First-principles data

| crystal | space group | system | theory | remark | isotropic component of the aluminum-27 hyperfine interaction [MHz] | ²⁷Al dipolar hyperfine coupling b (A_∥ = a_iso + 2b) [MHz] |
|---|---|---|---|---|---|---|
| wurtzite AlN | #186 | (Ge_Al + H_i) complex, charge +1, spin 1/2, about Cs symmetry, nucleus: Al with 4 N at 1.88 to 1.90 Å, 3.96 Å from the atom with the most spin | HSE | this charge is never the stable one; the isotropic part lacks core polarization | 28.2 | 2.83 |
| alpha-Al2O3 | R-3c | Pt on Al's site, charge 0, spin 1/2, about C1 symmetry, nucleus: Al with 6 O at 1.84 to 1.99 Å, 2.81 Å from the atom with the most spin | PBEsol on HSE06 geometries | the isotropic part lacks core polarization | -5.54 | 0.60 |
| hexagonal La2O3 | - | (Al_La + Va_O) complex, charge -2, spin 1, on the O site with 4 La at a mean 2.39 Å, about C1 symmetry, nucleus: Al with 3 O at 1.83 to 1.86 Å, part of the defect, 3.91 Å from the atom with the most spin | HSE | the ground state is unsure; probably depends on the cell's size; the isotropic part lacks core polarization | 4.99 | -0.29 |
| cubic Y2O3 | - | (Al_Y + Al_Y) complex, charge +1, spin 1/2, on the Y site with 6 O at a mean 2.28 Å and the Y site with 6 O at a mean 2.28 Å, about C1 symmetry, nucleus: Al with 4 O at 1.82 to 1.88 Å, part of the defect, 3.02 Å from the atom with the most spin | PBEsol on HSE06 geometries | a lower, rearranged state exists; the isotropic part lacks core polarization | -6.74 | 0.34 |